DFT results

According to r2SCAN+rVV10 with HSE06 band edges, the hexagonal LaSeF(0001)/rhombohedral Al2O3(0001) interface has a hole barrier from LaSeF into Al2O3 of 2.27 eV and an electron barrier from Al2O3 into LaSeF of -3.48 eV.